Calculated properties

formula; space group; system; method; remark; result
Ga₂O₃ (amorphous); -; O atom (neighbours Ga at 1.78 Å (which has 5 O), Ga at 1.78 Å (4 O)), defect-free, quenched sample 2, 1 eV broadening, energy scale calibrated to ZnO's measured peak; r²SCAN with a full core hole; "not checked against measurements; a learned potential made the glass"; "cross section at the 1st of 3 maxima in the O K-edge NEXAFS spectrum 0.70 Mb; peak absorption cross section at the oxygen K edge (2nd peak out of 3) 1.16 Mb; O K-edge XANES peak cross-section (peak 3 of 3) 0.56 Mb"
amorphous In-Ga-Zn oxide (In:Ga:Zn = 2:1:2); -; O atom (neighbours Ga at 1.90 Å (which has 4 O), Zn at 1.97 Å (4 O), Zn at 2.00 Å (4 O), Zn at 2.13 Å (5 O)), defect-free, quenched sample 3, 1 eV broadening, energy scale calibrated to ZnO's measured peak; r²SCAN with half a core hole; "not checked against measurements; a learned potential made the glass"; "cross section at the 1st of 2 maxima in the O K-edge NEXAFS spectrum 1.29 Mb; peak absorption cross section at the oxygen K edge (2nd peak out of 2) 1.17 Mb"
clean C54-TiSi₂(001) with adsorbed C₂H₂; -; coverage 0.64 per nm², intact; r²SCAN+rVV10; "not checked against measurements; the thin slab distorts; the surface is metastable, as it has a lower form"; electronic adsorption energy ΔE_ads, exothermic negative -3.20 eV
reaction Rh(cyclo[CH2CHCHCHCHCH])(MeCp)* → Rh(MeCp)* + cyclo[CH2CHCHCHCHCH]* on Rh(111); -; -; harmonic transition-state theory on optB88-vdW//rev-vdW-DF2; "the same calculation in rev-vdW-DF2 missed its lab check on barriers; the barrier may be too low, as DFT didn't follow the whole path; the barrier may be far too high, as the path may not begin at the reactant's lowest pose"; "log10 of the forward rate coefficient in s⁻¹ at 200 °C 5.9; log10 of the forward rate coefficient in s⁻¹ at 300 °C 7.1; log10 of the forward rate coefficient in s⁻¹ at 400 °C 8.0; log10 of the site-normalized backward rate constant in s⁻¹ at unit coverages, 300 °C 2.4"
α-quartz SiO₂; P3₂21, No. 154; defect pair of Si-site Sn and O-site F, charge +1, atom: F with 1 Si at 1.61 Å, part of the defect; r2SCAN; -; ground-state Bader charge of F -0.85 e
beta-Si₃N₄; -; defect pair of Si-site P and N-site O, charge 0, on the N site with 3 Si at 1.73 Å; r2SCAN; such values missed their lab check; "initial-state ΔBE(N 1s) vs. defect-free crystal (single atom at r = 4.1 Å from defect center) -0.03 eV; initial-state ΔBE(N 1s) vs. defect-free crystal (single atom at r = 4.3 Å from defect center) -0.15 eV"
MoF* on Mo(110); -; -; r²SCAN+rVV10//rev-vdW-DF2; the same calculation in rev-vdW-DF2 missed its lab check; formation energy relative to Mo(s), HF(g) and H₂(g) -0.41 eV
hydroxylated monoclinic ZrO2(-111), with 4.5 bridging OH per nm²; -; recoil ejection of OH from the surface, kick along the outward normal to the group OH as a whole, which has 2 O-Zr bonds to the surface and whose O lies 0.39 Å below the highest atom, 1.33 nm² cell at 0 K, one trajectory after a recoil of 6.595 eV; r²SCAN molecular dynamics; the fragment may still share charge with the slab where its flight was stopped; "OH restoring force (t = 6.37 fs) 2.53 eV/Å; OH restoring force (t = 13.41 fs) 2.41 eV/Å; OH restoring force (t = 20.04 fs) 1.86 eV/Å; OH restoring force (t = 28.89 fs) 1.29 eV/Å; OH restoring force (t = 39.39 fs) 0.83 eV/Å; OH restoring force (t = 49.89 fs) 0.54 eV/Å"
InGaZnO₄ (amorphous); -; "Zn atom (bonded to 5 O; 3.89 Å from the defect) at an O vacancy (charge 0; the missing O was bonded to 1 In, 1 Ga and 2 Zn; nearest metals Zn at 1.5 Å, Ga at 2.0 Å, Zn at 2.3 Å, In at 2.9 Å and Ga at 3.3 Å)"; r2SCAN; "not checked against measurements; a learned potential made the glass; with the core hole its sign may differ"; "initial-state contribution to the Zn 1s binding energy shift from the average over Zn atoms in the defect-free film 0.28 eV; initial-state chemical shift of the Zn 1s XPS binding energy from the same atom's defect-free value 0.11 eV"
*CH₃CHCH₂N(CH₃)CH₃ → *CH₃CHCHN(CH₃)CH₃ + *H on theta-CuAl₂(001) (Al-terminated); -; -; optB88-vdW//rev-vdW-DF2; not checked against measurements; reaction energy E_rxn, non-interacting separate adsorbates 0.38 eV
2H-AlN; -; Al-site Hf, in its lowest form at each charge; r2SCAN; not checked against measurements; "lowest diagonal component of the elastic dipole tensor in its principal axes, for charge state +1 and a Fermi level at the valence band edge (positive if it swells the crystal) 8.9 eV; intermediate principal value of the force dipole tensor (elastic dipole, positive for dilation of the crystal) in the +1 charge state, EF at the valence band top 8.9 eV; elastic dipole tensor, max. principal value (q = +1, EF at VBM, > 0 for expansion) 13.0 eV"
structurally distorted (100)-oriented cubic TaN with a bare surface; -; N atom (bonded to N, and to Ta of the surface) of intact adsorbed N2O, coverage 0.65 per nm²; PBEsol ΔSCF on r²SCAN+rVV10 geometries; "its lab check passed, but had no case like this; the thin slab distorts; the surface is metastable, as it has a lower form; the slab is probably too thin, so it may be 0.4 eV off; at best metastable, as a reacted form is lower"; "N 1s core-electron binding energy (CEBE) from EF on a scale anchored to one measured line 397.36 eV; ΔEB(N 1s) relative to the substrate line -1.27 eV"
amorphous GaZnO_x (Ga/Zn = 1/1); -; "O vacancy holding one H (charge 0; as H on metal; the missing O was bonded to 2 Ga and 1 Zn; nearest metals Ga at 1.8 Å, Ga at 2.0 Å, Zn at 2.4 Å, Ga at 3.6 Å and Ga at 3.7 Å)"; r2SCAN; "not checked against measurements; a learned potential made the glass; this form is never the stable one in HSE06"; "standard deviation σ of the entire In, Ga and H hyperfine pattern in ESR 16.0 mT; overall ESR hyperfine broadening from In, Ga and H nuclei (standard deviation σ, single dominant nucleus excluded) 5.4 mT; unpaired-spin participation ratio relative to the cell size (about 160 atoms) 0.038"
molybdenum incorporated on the aluminum sublattice at the Σ5 (310) symmetric tilt grain boundary about [001] in CsCl-type NiAl; -; 3.86 solute atoms per nm²; r²SCAN + Landauer transport; "this method missed its lab check on pure metals' clean boundaries; may not be converged"; "solute contribution to the specific grain boundary resistance 0.492 fΩ m²; area-specific resistance 1.07 fΩ m²; electron reflection coefficient R (mean) 51.6 %; Landauer conductance per unit area 0.4838 ×10¹⁵ S/m²"
hydroxylated monoclinic HfO₂(-111) surface (2.3 terminal OH/nm², 2.3 bridging OH/nm²); -; "C atom (bonded to H and 2 N; C-N 1.33 Å) of intact adsorbed 1,2,4-triazole, coverage 0.76 per nm²"; r²SCAN ΔSCF on r²SCAN+rVV10 geometries; not checked against measurements; "core-level C 1s binding-energy shift (relative to C bonded to H and 2 N in gaseous triazole, 1.32 and 1.34 Å from its heavy neighbours) -0.67 eV; initial-state part of the C 1s shift (relative to C bonded to H and 2 N in gaseous triazole, 1.32 and 1.34 Å from its heavy neighbours) 0.57 eV; final-state (screening) part of the C 1s shift (relative to C bonded to H and 2 N in gaseous triazole, 1.32 and 1.34 Å from its heavy neighbours) -1.24 eV"
Ge; Fd-3m, No. 227; N on an interstitial site at the Shockley partial with a 30° angle between Burgers vector and dislocation line, Burgers vector 1/6⟨112⟩, line along ⟨110⟩, glide plane (111), core structure: glide set, with its core atoms paired along the line, one defect per 16.1 Å of line; dielectric-dependent r²SCAN hybrid on r²SCAN geometries; "the same calculation in r2SCAN missed its lab check in Si; an electronic state is unsure"; Eb to the dislocation (q = -1, Eb > 0 attractive) 1.61 eV
heavily doped SiGe (F-43m) with 3.7% substitution of Ge by Ga ([Ga] = 8.7×10²⁰ cm⁻³); -; ordered alloy, periodic array of neutral dopants, at the undoped r2SCAN lattice, no spin-orbit coupling; TASK on r²SCAN geometries; not checked against measurements; "Fermi velocity relative to that of the undoped band, corrected for supercell zone folding 1; spectral weight retained by the unfolded band at EF 94 %; fraction of the band's weight on gallium at the Fermi surface 5.3 %; pre-doping band weight on the replaced atom at EF 2.2 %"
SiI3OC(CH3)(CHC(CH3)(O)) adsorbed on Ru/Si-terminated CsCl-type RuSi(110); -; -; detailed balance with unit sticking on optB88-vdW//rev-vdW-DF2; "the same calculation in rev-vdW-DF2 missed its lab check on binding energies; a lower, chelated state may have been missed"; "base-10 logarithm of the desorption rate constant in s⁻¹ at 200 °C 2.1; base-10 logarithm of the desorption rate constant in s⁻¹ at 300 °C 5.2; base-10 logarithm of the desorption rate constant in s⁻¹ at 400 °C 7.4"
Pt-doped stepped Ir(211) (one dopant atom on the Ir site 4.6 Å below the surface); -; -; rev-vdW-DF2; this method missed its lab check on pure metals; substitution energy E_sub (Pt on the Ir site, elemental solid reference states) 0.26 eV
neutral Cu atom interacting with a neutral Rh atom in vacuum; -; lowest electronic state found, relative to the separate atoms; scalar-relativistic Hartree-Fock; not checked against measurements; "pair interaction energy at an interatomic distance of 1.3 Å 34.13 eV; pair interaction energy at an interatomic distance of 1.4 Å 22.61 eV; pair interaction energy at an interatomic distance of 1.5 Å 15.17 eV; pair interaction energy at an interatomic distance of 1.6 Å 10.06 eV; pair interaction energy at an interatomic distance of 1.8 Å 4.193 eV; pair interaction energy at an interatomic distance of 2 Å 1.560 eV"
Zr-doped m-HfO₂ (P21/c, 25% of cation sites) with layer-by-layer dopant filling of adjacent cation planes normal to the polar phase's c axis; -; stress-free, Hf24Zr8O64 cell; LDA; not checked against measurements; total energy difference with respect to the polar Pca2_1 polymorph -46.7 meV per formula unit
Zn in place of one Ta atom 2.2 Å below the Ta(110) surface; -; -; r²SCAN+rVV10 on rescaled rev-vdW-DF2 geometries; the same calculation in rev-vdW-DF2 missed its lab check on pure metals; "substitution energy E_sub (Zn on the Ta site, elemental solid reference states) 0.66 eV; ΔE_seg (this site minus the equivalent site at 4.6 Å depth) 0.31 eV"
elementary step SiBr₃I* → SiBr₃* + I* on the Si-terminated (210) surface of TiSi (cell with b < c < a); -; -; RPBE//rev-vdW-DF2; "it probably has a faster way to split; DFT didn't follow the whole path"; "activation energy (Ea) relative to the adsorbed reactant state 0.36 eV; TS energy vs. gas-phase reactant 0.40 eV"
OH⁻-induced splitting of GeH₂(OH)-TeGeH₃ (GeTe model cluster) at its Ge–Te bond under aqueous conditions; -; 3 further explicit waters, etchant at 1 mol/L, direct path with no adduct; r²SCAN-D4/SMD//B3LYP-D4; this method missed its lab check; "Gibbs free energy of association of the separated reactants into the reactant complex at 25 °C 2.9 kJ mol⁻¹; Gibbs energy of activation Δ‡G at 25 °C referenced to the separated reactants (Ge–O bond making, Ge–Te bond breaking) 41.9 kJ mol⁻¹; G_rel of the product complex (25 °C, reference: infinitely separated reactants) -24.0 kJ mol⁻¹"